{"formula": "Mn2Ca2Ge2N", "sg": "C2/m", "xc": "DFT-r2SCAN", "principal EFG component Vzz at the Ca site [×10²¹ V/m²]": -0.99, "quadrupole asymmetry parameter for calcium": 0.74, "magnitude of e²qQ/h at the Ca site [MHz]": 0.977, "frequency of the uppermost Ca NQR line [MHz]": 0.197, "principal EFG component Vzz at the Mn site [×10²¹ V/m²]": -5.99, "quadrupole asymmetry parameter for manganese": 0.81}
{"formula": "ThMnBa3S6", "sg": "R-3c", "xc": "r2SCAN+rVV10", "absolute local spin moment on Mn including SOC [Bohr magnetons]": 4.34}
{"formula": "Au2Pt4Pd", "sg": "Cmmm", "xc": "DFT-r2SCAN", "Drude plasma energy ħΩ_p [eV]": 5.60, "root-mean-square Fermi velocity [×10⁵ m/s]": 4.15, "figure of merit ρ0λ [×10⁻¹⁶ Ω m²]": 8.06, "lowest plasma frequency ωp [eV]": 4.24, "highest plasma frequency ωp in any direction [eV]": 6.19, "product of bulk resistivity and mean free path (ρ0λ) along the optimal axis [×10⁻¹⁶ Ω m²]": 6.41}
{"formula": "Sc6Sb2AsSe3", "sg": "C2/m", "xc": "DFT-r2SCAN", "Im ε_inter at ħω = 0.5 eV": 26, "Im ε_inter at ħω = 0.75 eV": 11, "Im ε_inter at ħω = 1 eV": 6.3, "Im ε_inter at ħω = 1.25 eV": 6.0, "Im ε_inter at ħω = 1.5 eV": 6.7, "Im ε_inter at ħω = 2 eV": 8.2}
{"formula": "CuCaSrSb2", "sg": "Cmc21", "xc": "r2SCAN+rVV10", "cell volume per atom [A^3/atom]": 28.1}
{"formula": "InCm2SbO7", "sg": "Imma", "xc": "DFT-r2SCAN", "average Bader volume of In [Å3]": 11.9, "mean atomic basin volume of curium from Bader analysis [Å3]": 17.1, "average Bader volume of Sb [Å3]": 9.1, "average Bader volume of O [Å3]": 13.5}
{"formula": "C10H32CuN2O14P4", "sg": "P-1", "xc": "DFT-HSE06", "theoretical electronic band gap [eV]": 4.76}
{"formula": "Bi4O4I3Cl", "sg": "Amm2", "xc": "r2SCAN+rVV10 shifted to the HSE06 gap", "theoretical onset energy in excess of the band gap Eg [eV]": 0.57, "photon energy hν at the 10 per micron onset of direct absorption [eV]": 3.72, "589 nm absorption coefficient due to k-conserving transitions [per μm]": 0.00, "maximum theoretical PV efficiency for a 0.5-micrometer-thick absorber (direct absorption only) [%]": 6.0}
{"formula": "Ga2TeSe2", "sg": "Cc", "xc": "r2SCAN+rVV10 shifted to the HSE06 gap", "index of refraction along b at a wavelength of 589 nm": 2.98, "principal refractive index at 589 nm (21° from a)": 3.00, "principal refractive index at 589 nm (axis inclined 10° to c)": 3.11}
{"formula": "Ta6Mo5Fe", "sg": "Immm", "xc": "DFT-r2SCAN", "nearest-neighbour bond length d(Ta–Mo) [angstrom]": 2.74, "nearest-neighbour bond length d(Ta–Fe) [angstrom]": 2.75}
{"formula": "Al2IrRhCo2Ti2", "sg": "P-4m2", "xc": "DFT-r2SCAN", "theoretical electronic band gap [eV]": 0.00}
{"formula": "SrCr6Ge6", "sg": "Amm2", "xc": "DFT-r2SCAN", "log-log slope of magnetic moment versus volume": 1.09, "hydrostatic bulk modulus [GPa]": 77.7}